* Sr<sub>4</sub>CuCoN<sub>4</sub> (space group C2/m), ε<sub>biax</sub> = +0.5% in the (001) plane: GGA-PBEsol volume 18 Å³ per atom
* W<sub>3</sub>MoO<sub>8</sub> (space group P-6m2): rVV10 volume 12 Å³ per atom